Computed values

At the PBEsol on r2SCAN+rVV10 geometries level, a free-standing (001) film of 6 cation layers cut from monoclinic (P21/c) ZrO2 (2×1 cell, bare, doped with 2 La for Zr and 1 O vacancy per 54 Å² cell, dopants in the outermost cation layer) (remark: the same calculation in r2SCAN+rVV10 missed its lab check; includes a lasting rearrangement of the host; the doped film is only metastable with the dopants in the middle) shows a segregation energy from the film's middle (negative if favorable) of -0.989 eV per La.

According to r2SCAN on r2SCAN+rVV10 geometries, a (10-10)-cut slab of B4 (wurtzite, P63mc) AlN with 6 cationic layers and vacuum on both sides (3×2 cell, bare, doped with 1 La for Al per 92 Å² cell, dopants in the second cation layer) (remark: the same calculation in r2SCAN+rVV10 missed its lab check) has a segregation energy from the film's middle (negative if favorable) of -0.895 eV per La.